HSE run on SrAl4Ga2 (space group Pmm2) (remark: doubtful: it includes the strain energy of another functional's geometry) finished: energy of mixing from SrGa6 and SrAl6 in the P4/mmm structure = -25.61 meV/atom